Calculated properties

Formula, Symmetry, System, Theory, N(E) within ~0.4 eV of EF [states/eV per atom]
Ag4GaSn, C2/m, "neutral Sn interstitial (Sn_i), calculated in a cell of 24 atoms", HISS, 0.231
Ca2IrRhGe4, Amm2, "Bi incorporated on the Ge sublattice (Bi_Ge) (next to 1 Ge, 2 Ir and 1 Rh), 1/16 substitution", PBEsol, 0.423